AgHfTi [P4/nmm] by optB88-vdW -> density of states within about 0.2 eV of the Fermi level 0.720 states/eV per atom
SSe2TeZn4 [I-42m], -3% uniaxial strain along [001], other dimensions held by DFT (PBEsol) (remark: without LO-TO splitting) -> highest zone-center phonon 314 cm⁻¹
GeSrTe2 [R-3m] by TASK -> electron effective mass 0.28 electron masses
AgCd2Pt [P4/mmm] by optB88-vdW -> computed band gap 0.0 eV
CaCu5 [F-43m] by optB86b-vdW -> volume 14 Å³ per atom
SrAuGa3 [I4mm] by SevenNet-l3i5 (machine-learned potential) -> bulk modulus 57 GPa
MoAs2 [C2/m], started as C2/m by PET-OMAD-S (machine-learned potential) -> formation energy -0.3 eV per atom
Cd2MgTe4Zn [Pmm2] by DFT (r2SCAN) -> lattice constant a 4.533 Å, lattice constant b 9.100 Å, lattice constant c 6.423 Å, density 5.170 g/cm³, mean distance to the nearest neighbour 2.735 Å
PdPt6Ti [P4/mmm], +2% biaxial strain in the (001) plane, other dimensions held by EAM (force field) -> lowest optical phonon at the zone centre (negative if imaginary) 55.46 cm⁻¹
half-Heusler BiPdSc by DFT (PBEsol) -> volume 22 Å³ per atom
BeCd4Te5 [I-4], at 2 GPa by B3LYP -> computed band gap 2.3 eV
Co6HfSc4Ta [I4/mmm] by DFT (r2SCAN) -> formation energy -0.4 eV per atom